The reaction O-[C3H9Si]* + RuCpEt(CO)2 → O-Ru(C5H5)(CO)2* + [C3H9Si]Et (RuCpEt(CO)2 = dicarbonyl(cyclopentadienyl)(ethyl)ruthenium) at a full inhibitor layer of (dimethylamino)trimethylsilane (bound by SiMe3(NMe2) + H* → SiC3H9* + C2H7N; 2.8 per nm²) on amorphous SiO2 surface with an OH density of 4.1 nm⁻² (slab cell with a surface area of 1.45 nm²) was studied in ωB97M-V//r²SCAN+rVV10 (remark: not checked against measurements; from a constrained structure, not a true saddle; one patch of a glass that a learned potential made; the slab has a lower form), where its apparent barrier (transition state vs. separated reactants) equals 3.15 eV and its transition-state energy relative to the adsorbed state equals 3.86 eV.